{"compound": "Ti2Fe3Sb2", "space_group": "R3m", "method": "r2SCAN+rVV10", "elastic shear modulus [GPa]": 108, "Young modulus [GPa]": 260}
{"compound": "BaPt3B2", "space_group": "P6/mmm", "method": "r2SCAN", "elastic shear modulus [GPa]": 63, "Young modulus [GPa]": 168}
{"compound": "NdTcB2O8", "space_group": "C2", "method": "r2SCAN+rVV10", "elastic shear modulus [GPa]": 26, "Young modulus [GPa]": 62}
{"compound": "CaNiRhP2", "space_group": "I4/mmm", "method": "r2SCAN", "elastic shear modulus [GPa]": 73, "Young modulus [GPa]": 188}
{"compound": "LaGd2Au2", "space_group": "Pbam", "method": "r2SCAN", "elastic shear modulus [GPa]": 18, "Young modulus [GPa]": 49}
{"compound": "IrBi2", "space_group": "P21/c", "method": "r2SCAN", "elastic shear modulus [GPa]": 32, "Young modulus [GPa]": 86}
{"compound": "LuNiSi", "space_group": "P-62m", "method": "r2SCAN", "elastic shear modulus [GPa]": 76, "Young modulus [GPa]": 192}
{"compound": "NaMnO2", "space_group": "Cmcm", "method": "r2SCAN+rVV10", "elastic shear modulus [GPa]": 24.4, "Young modulus [GPa]": 64.8}